DFT results

Calculations on BaAgZn2 (R-3m) with GGA-PBEsol yield an elastic tensor component C13 of 21.25 GPa, an elastic tensor component C33 of 58.28 GPa, an elastic tensor component C44 of 7.98 GPa, a ħω_p (directional average) of 5.027 eV, a Drude ħω_p (ab-plane component) of 5.624 eV and an ωp ∥ c of 3.541 eV.